Simulation summary

FeCo3B4 (Pm) / r²SCAN / formation energy: -0.27 eV per atom
SrAgBi intermetallic (P6<sub>3</sub>mc) / HSE (remark: doubtful: it includes the strain energy of another functional's geometry) / formation energy: -0.70 eV per atom